When manganese(II) pyroarsenate (P2_1/c) is calculated with HSE06 hybrid DFT, the calculated band-gap energy is 2.96 eV.
We ran r2SCAN meta-GGA on the Ti2CoAl3(112) surface (P-4m2) and found that its surface energy is 1.90 J m⁻².
We ran r²SCAN+U on Rb2Cu3O4 (C2/m) and found that its ΔH_f is -1.03 eV per atom.
When RbKMgSnS4 (I222) is calculated with r2SCAN meta-GGA, the magnetic moment is 0.00 μ_B/atom.
When GaCrO3 (C2/m) is calculated with r2SCAN meta-GGA, the crystallographic density D_x is 5.35 g/cm3, the formation energy ΔE_cp relative to the most competing phases is 6 meV/atom and the cohesive energy (E_coh) is 5.22 eV per atom.
When KGaTe2 (I4/mcm) is calculated with r²SCAN+rVV10, the cell volume per atom is 31.5 Å³ per atom.
We ran DFT (PBEsol) on the PdPt3Hg4(201) surface (P4/mmm) and found that its surface energy is 1.00 J m⁻².
When Ta5C3N3 (Cmcm) is calculated with r2SCAN meta-GGA, the ΔH_f is -0.86 eV per atom.
We ran r²SCAN+rVV10 on the Ba2PdHO2(114) surface (Immm) and found that its workfunction is 3.51 eV.
When V12O19 (P-1) is calculated with r2SCAN meta-GGA (remark: the magnetic order is undecided), the site magnetic moment (max.) is 1.45 μ_B, the saturation magnetic polarisation J_s is 0.00 T, the absolute DOS spin polarization at E_F is 7 % and the FM stabilisation energy against the most favourable competing order is -8 meV per magnetic atom.
We ran r2SCAN meta-GGA on CaMgGaTaO6 (Pc) and found that its bulk modulus is 177 GPa.
When the (01-12) surface of NaPaO3 (R3c) is calculated with r²SCAN+rVV10 (remark: may be polar), the surface energy is 1.45 J m⁻².
We ran r²SCAN+U on Y2Cu2O5 (Pnma) and found that its magnetic moment is 0.00 μ_B/atom.
We ran r2SCAN meta-GGA on Mo8Tc16AlSi7 (Fm-3m) (no spin) and found that its crystallographic density D_x is 9.49 g/cm3, its cohesive energy (E_coh) is 5.98 eV per atom and its N(E_F) is 0.504 per eV per atom.
We ran r2SCAN meta-GGA on LiSrCaMg2AlN4 (C2/m) and found that its ΔH_f is -1.02 eV per atom.
When Pr3IrTe4 (Cc) is calculated with r²SCAN+rVV10, the crystallographic density D_x is 8.13 g/cm3 and the formation energy ΔE_cp relative to the most competing phases is 51 meV/atom.